First-principles data

Task: estimate the GGA-PBEsol result for perovskite CaTiO3 with 2 La substituting for Ca and 1 Ca vacancy per 8 formula units (lowest arrangement found, stress-free, space group Pmm2, pseudocubic axes a ≤ b ≤ c) (remark: not checked against measurements; the perovskite cell's tilts and polarity may come from its cation order; the cell is polar, so this may be a frozen ferroelectric's response; includes local shifts around the defects).
Answer: ionic polarization calculated from formal charges 27.8 μC cm⁻²